DFT results

r2SCAN predicts that orthorhombic Pd4SiP in Pnma has a mean Bader charge (Pd) of -0.18 e, a mean Bader charge (Si) of 0.80 e and a mean Bader charge (P) of -0.07 e.

r2SCAN predicts that Sc6Bi2As in P-62m has a mean Bader charge (Sc) of 1.15 e, a mean Bader charge (Bi) of -2.13 e and a mean Bader charge (As) of -2.63 e.

r2SCAN predicts that tetragonal BaRhPdSb2 in P4/nmm has a mean Bader charge (Ba) of 1.30 e, a mean Bader charge (Rh) of -0.59 e, a mean Bader charge (Pd) of -0.67 e and a mean Bader charge (Sb) of -0.02 e.

r2SCAN predicts that monoclinic RhPtCu2 in C2/m has a mean Bader charge (Rh) of -0.09 e, a mean Bader charge (Pt) of -0.45 e and a mean Bader charge (Cu) of 0.27 e.

r2SCAN+rVV10 gives triclinic C6H15Cu6NS5 in P-1 a mean Bader charge (N) of -1.49 e, a mean Bader charge (H) of 0.05 e, a mean Bader charge (Cu) of 0.47 e, a mean Bader charge (C) of 0.02 e and a mean Bader charge (S) of -0.45 e.

r2SCAN gives CaS3O10 in P21/c a mean Bader charge (Ca) of 1.74 e, a mean Bader charge (S) of 3.97 e and a mean Bader charge (O) of -1.37 e.

r2SCAN+rVV10 predicts that triclinic C12H9Cl3N2Sn in P-1 has a mean Bader charge (N) of -0.56 e, a mean Bader charge (H) of 0.08 e, a mean Bader charge (Sn) of 1.98 e, a mean Bader charge (C) of 0.02 e and a mean Bader charge (Cl) of -0.59 e.

r2SCAN gives tetragonal AgO in P42/mmc a mean Bader charge (Ag) of 0.90 e and a mean Bader charge (O) of -0.90 e.

r2SCAN predicts that hexagonal PdBi in P63/mmc has a mean Bader charge (Pd) of -0.43 e and a mean Bader charge (Bi) of 0.43 e.

r2SCAN+rVV10 predicts that PdIrTe6 in R-3 has a mean Bader charge (Pd) of -0.20 e, a mean Bader charge (Ir) of -0.44 e and a mean Bader charge (Te) of 0.11 e.

r2SCAN predicts that Ag2Mo2O5(SeO3)2 in C2/c has a mean Bader charge (Ag) of 0.82 e, a mean Bader charge (Mo) of 2.79 e, a mean Bader charge (Se) of 2.11 e and a mean Bader charge (O) of -1.04 e.

r2SCAN+rVV10 gives monoclinic AgHfCl6 in C2/m a mean Bader charge (Ag) of 0.83 e, a mean Bader charge (Hf) of 2.49 e and a mean Bader charge (Cl) of -0.55 e.

r2SCAN predicts that monoclinic Y3AgIn3 in C2/m has a mean Bader charge (Y) of 1.60 e, a mean Bader charge (Ag) of -1.06 e and a mean Bader charge (In) of -1.25 e.

r2SCAN+U gives Zn2NpO2(PO4)2 in C2/m a mean Bader charge (Zn) of 1.46 e, a mean Bader charge (Np) of 3.00 e, a mean Bader charge (P) of 3.89 e and a mean Bader charge (O) of -1.37 e.

r2SCAN+rVV10 gives monoclinic C8H16FeN4Na2O4S2 in P21/c a mean Bader charge (Na) of 0.90 e, a mean Bader charge (Fe) of 0.94 e, a mean Bader charge (C) of 0.30 e, a mean Bader charge (O) of -1.32 e, a mean Bader charge (N) of -1.50 e and a mean Bader charge (H) of 0.22 e.

r2SCAN predicts that hexagonal Nb2Co12P7 in P-6 has a mean Bader charge (Nb) of 1.43 e, a mean Bader charge (Co) of 0.14 e and a mean Bader charge (P) of -0.65 e.

r2SCAN gives ZrNb2Pd9 in I4/mmm a mean Bader charge (Zr) of 1.79 e, a mean Bader charge (Nb) of 1.50 e and a mean Bader charge (Pd) of -0.53 e.

r2SCAN predicts that orthorhombic Pd2Ag2Au7 in Immm has a mean Bader charge (Pd) of 0.03 e, a mean Bader charge (Ag) of 0.30 e and a mean Bader charge (Au) of -0.10 e.

r2SCAN+rVV10 gives monoclinic LiPaS3 in C2/m a mean Bader charge (Li) of 0.91 e, a mean Bader charge (Pa) of 2.35 e and a mean Bader charge (S) of -1.09 e.

r2SCAN gives orthorhombic Nb2Pd8Ge in Immm a mean Bader charge (Nb) of 1.50 e, a mean Bader charge (Pd) of -0.44 e and a mean Bader charge (Ge) of 0.53 e.

r2SCAN+rVV10 gives monoclinic Tl2PtBr4Cl2 in C2/m a mean Bader charge (Tl) of 0.75 e, a mean Bader charge (Pt) of 0.80 e, a mean Bader charge (Br) of -0.34 e and a mean Bader charge (Cl) of -0.46 e.

r2SCAN predicts that rhombohedral RbZnP3O9 in R32 has a mean Bader charge (Rb) of 0.92 e, a mean Bader charge (Zn) of 1.50 e, a mean Bader charge (P) of 3.87 e and a mean Bader charge (O) of -1.56 e.

r2SCAN+rVV10 gives monoclinic C12H9N2O5PV in P21/m a mean Bader charge (N) of -1.33 e, a mean Bader charge (H) of 0.16 e, a mean Bader charge (V) of 2.16 e, a mean Bader charge (C) of 0.17 e, a mean Bader charge (P) of 3.88 e and a mean Bader charge (O) of -1.37 e.

r2SCAN gives hexagonal HfCuGa in P-6m2 a mean Bader charge (Hf) of 1.55 e, a mean Bader charge (Cu) of -0.83 e and a mean Bader charge (Ga) of -0.72 e.